Computed values

formula; symmetry; case; method; remark; total mass-weighted distortion ΔQ (0/-1) [amu^½ Å]; maximum displacement of any atom between the q = 0 and q = -1 geometries [angstrom]
diamond cubic Si; Fd-3m; Ge on Si's site next to interstitial H, net spin 1 μB at charge 0 and 0 μB at charge -1, in a metastable form at charge 0; DD-r2SCAN; one charge is never the lowest (negative U); 1.83; 0.22